Simulation summary

compound  symmetry  case  lab value  method  remark  top zone-centre optical mode [cm⁻¹]
Mo<sub>2</sub>WAl  Fm-3m  -  -  EAM (force field)  without LO-TO splitting  270
ordered Ba<sub>0.25</sub>Ca<sub>0.75</sub>Ge<sub>2</sub>  R32  -  -  PET-MAD-S 1.6 (machine-learned potential)  without LO-TO splitting  242
Na<sub>2</sub>CdCl<sub>4</sub>  Cmmm  lattice fixed to that of Na<sub>2</sub>CdBr<sub>4</sub>  -  r2SCAN+D4  without LO-TO splitting  208
NiMgZn5  P4/mmm  -  -  MACE-MPA-0 (machine-learned potential)  without LO-TO splitting  231
Mg2Cd3ZnSe6  P-4m2  -  -  DFT-r2SCAN  without LO-TO splitting  326
CuAuSn  I4/mmm  +3% uniaxial strain along [110]  -  MACE-MPA-0 (machine-learned potential)  without LO-TO splitting  161
gamma-GaSe  R3m  -  highest zone-centre phonon 307.4 cm⁻¹ (γ, single crystal, 298 K, A1 mode, Raman scattering)  r2SCAN+D3(BJ)  without LO-TO splitting  313
VTaP2  Pmc21  -  -  PET-MAD-S 1.6 (machine-learned potential)  without LO-TO splitting  404
Sn3PtS6Se2  P3m1  -  -  rVV10  without LO-TO splitting  325
Mg2Zr2Zn  I4/mmm  -  -  DFT-HSE06  without LO-TO splitting  257
Ga<sub>5</sub>N<sub>2</sub>As<sub>3</sub>  I-4m2  -  -  DFT-PBEsol  without LO-TO splitting  479
SnZrCl<sub>6</sub>  R-3  -0.8% uniaxial deformation along [0001]  -  DFT-r2SCAN  without LO-TO splitting  324